Calculations on tetragonal intermetallic HfZrMoPt (P4mm, #99) with DFT-PBEsol yield an incompressibility of 183 GPa. Calculations on tetragonal intermetallic Au₃Cd₂ (I4/mmm, #139) (constrained to the Au₃Ag₂ lattice) with PET-OMAD-S (machine-learned potential) yield a frequency of the lowest Γ-point optical mode (negative values denote imaginary frequencies) of 47.77 1/cm.